Computed values

Q: What does r2SCAN+rVV10 give for AgCuZnGeTe4 (I-4)?
A: The volume per atom is 28 A^3/atom.

Task: estimate the r2SCAN result for Tb2MgS4 (Fd-3m).
Answer: bulk modulus K 67 GPa